Formula  Symmetry  Case  Functional  Remark  Result
ordered Sn₀.₁₂₅Si₀.₈₇₅  Cm, monoclinic  -  PBEsol  -  V/N 21.5 Å^3/atom
FeCoAgPb  F-43m  at 6 GPa  PBE  doubtful  near-Fermi-level density of states (DOS, window half-width ≈ 0.2 eV) 0.515 states/eV per atom; spin polarization near the Fermi level -23.29 %